crystal  symmetry  case  theory  cell volume per atom [Å³ per atom]
BeCu2BrCl3  Cm  (010) plane strained biaxially by -0.8%  PBEsol  20.1